Computed values

When PbS5 (P21/m) (temperature: 300, bands: hse06, carriers: holes, doping: 19) is calculated with derived from HSE06 and from r²SCAN's bands fitted to HSE06's (with spin-orbit coupling), the bandgap calculated with spin–orbit coupling (SOC) is 0.67 eV.
We ran r²SCAN+U on KFe$_3$Ti$_3$NbO$_{12}$ (R3) and found that its formation enthalpy is -2.6 eV atom⁻¹.